{"compound": "isolated Ir adatom on Ru(0001) under 1.5% biaxial compressive strain", "method": "RPBE", "remark": "not checked against measurements", "ΔE_hop, easy direction [eV]": 0.433}
{"compound": "a single Ru adatom on W(110), with half a layer of O in threefold hollows (2×1)", "method": "rev-vdW-DF2", "remark": "the same calculation in r2SCAN+rVV10 missed its lab check on barriers; the adatom is metastable, as it's lower once it enters or rearranges the surface", "ΔE_hop, easy direction [eV]": 1.046, "activation energy for adatom hopping in the second easiest direction [eV]": 1.336}
{"compound": "single Ru adatom on Mo(110) with 0.25 ML Ga substituted into the top layer", "method": "RPBE", "remark": "not checked against measurements; the added element's arrangement is assumed", "ΔE_hop, easy direction [eV]": 0.939, "activation energy for adatom exchange with a surface atom [eV]": 0.850}
{"compound": "a single Cu adatom on Cu(100) with Sn in a quarter of its top layer", "method": "r²SCAN+rVV10", "remark": "not checked against measurements; the adatom is partly embedded, or the surface buckles under it; the added element's arrangement is assumed", "ΔE_hop, easy direction [eV]": 0.562}
{"compound": "single Ir adatom on Ir(111) at +3% biaxial strain", "method": "r²SCAN+rVV10", "remark": "not checked against measurements; the program warned about an electronic state", "ΔE_hop, easy direction [eV]": 0.666}
{"compound": "single Ru adatom on Ta(110) with 0.25 ML Sb substituted into the top layer", "method": "RPBE", "remark": "not checked against measurements; probably depends on the cell's size; the added element's arrangement is assumed", "ΔE_hop, easy direction [eV]": 1.012, "activation energy for adatom exchange with a surface atom [eV]": 0.438}
{"compound": "isolated C atom on a single MoS₂ layer", "method": "GGA-PBEsol", "remark": "the same calculation in r2SCAN+rVV10 missed its lab check on barriers; the adatom is metastable, as it's lower once it enters or rearranges the surface; it may sink or react before it hops; assumes that the spin changes freely along the path", "ΔE_hop, easy direction [eV]": 0.366}